Calculated properties

| crystal | method | remark | reaction energy (each species adsorbed separately) [eV] |
|---|---|---|---|
| splitting of chemisorbed WOF4 into adsorbed WF4 and an oxygen adatom on Si-terminated WSi2(112) with the tetragonal structure | optB88-vdW//rev-vdW-DF2 | this method puts whole depositions too far uphill; the surface itself rearranges | -0.54 |